According to DFT-r2SCAN, the (100) surface of GaMoO2 in P2/c has a meta-GGA (r2SCAN) adsorption energy for *F of -1.16 eV.